Simulation summary

- MoFeNi2P2 (space group Amm2), +2% biaxial strain in the (001) plane, other dimensions held: DFT (PBEsol) mean distance to the nearest neighbour 2.261 Å, shortest distance from Fe to its first shell of neighbours 2.274 Å, longest distance from Fe to its first shell of neighbours 2.764 Å